Calculations on monoclinic Sn2SiTe2SeS (Cm, No. 8) with RPA@r2SCAN (remark: doubtful: the cell and its end members may not have kept one structure) yield an energy of mixing from Sn2SiSe3S and Sn2SiTe3S in the Cm structure of 24.32 meV/atom.